With rev-vdW-DF2 on r2SCAN+rVV10 geometries, we obtain for the reaction S-S + NH3 → S-NH2 + H-S of one molecule with one S-S bond in GeS2 glass (3 typical bonds, averaged) (remark: barely checked against measurements; a learned potential made the glass; probably about 0.2 eV too low, to judge by coupled cluster on molecules; many such bonds gave no path; at some sites it includes a lasting rearrangement of the glass) a reaction barrier measured from the free molecule and the empty glass of 1.67 eV.